Crystal, Symmetry, Functional, Result
KNa(N₃)₂, I422, DFT (r2SCAN), "electronic permittivity 2.57; lowest optical vibration 26 cm⁻¹; highest vibration at Γ, with the longitudinal shift 2177 cm⁻¹"
SrMgBeSb₂, P3m1, DFT (r2SCAN), energy of formation -0.60 eV/atom
NbS₂Cl₂, C2/m, the Bethe-Salpeter equation (on r2SCAN's bands), binding energy of the lowest singlet exciton by the Bethe-Salpeter equation 0.713 eV; height of the lowest singlet exciton above the lowest triplet 199.2 meV
Be₂Ti₃N₄, R3̄m, DFT (PBE), theoretical band gap 0.00 eV
CsRb4SbTe, P4/mmm, r2SCAN+rVV10, density 3.71 g/cm³; energy above competing phases 15 meV/atom; cohesive energy 2.16 eV/atom
Ca₄Ga₃Al₃O₁₂Te, P4̄3n, DFT (r2SCAN), theoretical band gap 3.28 eV
Ca₂PbCl₆, Pnnm, DFT (PBEsol), energy of formation -2.03 eV/atom
Hf2InC MAX phase, P63/mmc, DFT (PBEsol), volume 17.2 Å³/atom